Simulation summary

Formula	Space group	Functional	Result
orthorhombic CdBeSe2	Pmn21	DFT (r2SCAN)	Cd 4d orbital occupancy per atom 10; occupied Cd 4d band centre relative to the VBM -8.21 eV; Se 4p orbital occupancy per atom 4.8; occupied Se 4p band centre relative to the VBM -2.61 eV
orthorhombic V6ZnAl5	Immm	DFT (r2SCAN)	V 3d orbital occupancy per atom 4.0; normalized first moment of the occupied V 3d projected density of states about E_F -1.96 eV; Zn 3d orbital occupancy per atom 9.9; normalized first moment of the occupied Zn 3d projected density of states about E_F -7.91 eV; Al 3p orbital occupancy per atom 2.5; normalized first moment of the occupied Al 3p projected density of states about E_F -3.82 eV
cubic Ag2Ta2O7	Fd-3m	DFT (r2SCAN)	Ag 4d orbital occupancy per atom 9.5; normalized first moment of the occupied Ag 4d projected density of states about E_F -2.29 eV; Ta 5d orbital occupancy per atom 2.3; normalized first moment of the occupied Ta 5d projected density of states about E_F -3.92 eV; O 2p orbital occupancy per atom 4.9; normalized first moment of the occupied O 2p projected density of states about E_F -2.46 eV
orthorhombic Ba2Zn2Sn	Cmmm	DFT (r2SCAN)	Ba 5p orbital occupancy per atom 6.0; normalized first moment of the occupied Ba 5p projected density of states about E_F -13.91 eV; Zn 3d orbital occupancy per atom 10; normalized first moment of the occupied Zn 3d projected density of states about E_F -7.41 eV; Sn 5s orbital occupancy per atom 1.8; normalized first moment of the occupied Sn 5s projected density of states about E_F -6.75 eV
orthorhombic Ca2PaN3	Immm	DFT (r2SCAN)	Pa 6d orbital occupancy per atom 2.1; occupied Pa 6d band centre relative to the VBM -2.37 eV; Pa 5f orbital occupancy per atom 1.6; occupied Pa 5f band centre relative to the VBM -1.28 eV; N 2p orbital occupancy per atom 4.3; occupied N 2p band centre relative to the VBM -1.57 eV
Ba2PdPtO6	P-3m1	DFT (r2SCAN)	O 2p orbital occupancy per atom 5.0; occupied O 2p band centre relative to the VBM -3.09 eV
monoclinic Ga2AmCl8	P2/c	r2SCAN+rVV10	Cl 3p orbital occupancy per atom 5.3; occupied Cl 3p band centre relative to the VBM -5.17 eV
orthorhombic Tm3Pt	Pnma	DFT (r2SCAN)	Tm 5d orbital occupancy per atom 2.0; normalized first moment of the occupied Tm 5d projected density of states about E_F -1.79 eV; Pt 5d orbital occupancy per atom 8.9; normalized first moment of the occupied Pt 5d projected density of states about E_F -4.01 eV